| crystal | space group | theory | result |
|---|---|---|---|
| BaNi2Ge | Pmmn | DFT-r2SCAN | density 5.10 g/cm³; energy above competing phases 220 meV/atom; cohesive energy 4.00 eV/atom; states at Fermi level 0.64 per eV per atom |
| LiSrIn | Pnma | DFT-PBE | formation energy -0.32 eV/atom |